Calculations on amorphous Fe51P25Co14Ta10 with r2SCAN (remark: a learned potential made the glass) yield a mass density ρ_m of 8.517 g/cm3, an average coordination number of 11.8, a mean bond length of 2.575 angstrom and a formation energy of -0.200 eV per atom. With r2SCAN, we obtain for amorphous Si0.65B0.2Mg0.15O1.03N0.48 (remark: a learned potential made the glass) a static dielectric constant of 6.03. Calculations on amorphous Si55La26Zr19 oxynitride with 35% N with r2SCAN+rVV10 (remark: a learned potential made the glass) yield a mass density ρ_m of 4.369 g/cm3, an elastic modulus of 105 GPa, an average number of nearest neighbors per cation of 5.13, a mean bond length of 2.094 angstrom and a formation energy of -2.62 eV per atom. With r2SCAN, we obtain for amorphous Ta77Si23 (remark: a learned potential made the glass) a mass density ρ_m of 14.01 g/cm3, an average coordination number of 12.3, a mean bond length of 2.917 angstrom and a formation energy of -0.164 eV per atom. With r2SCAN with HSE06's shift, we obtain for amorphous Si0.93N0.07 (ρ = 2.264 g/cm³) (remark: a learned potential made the glass; this method failed a lab check: refractive index) a refractive index (633 nm) of 4.090. Calculations on amorphous Ta2O5-doped TiO2 (6.4 mol% Ta2O5) with r2SCAN+rVV10 (remark: a learned potential made the glass) yield a mass density ρ_m of 4.550 g/cm3, an elastic modulus of 118 GPa, an average number of nearest neighbors per cation of 5.66, a mean bond length of 1.945 angstrom and a formation energy of -3.25 eV per atom. Calculations on amorphous Hf0.39Zr0.39Ti0.22O2 with r2SCAN (remark: a learned potential made the glass) yield a static dielectric constant of 22.8. Calculations on amorphous Hf91Si9 oxynitride with 18% N with r2SCAN (remark: a learned potential made the glass) yield a static dielectric constant of 18.7.